Ge₂LuO₇Y (C2) was studied in rSCAN, where its calculated band gap equals 4.47 eV. Within HSE06, the (100) surface of CaVAs2O8 (C2/m) (12.0 Å film) is found to have a calculated band gap of 0.00 eV.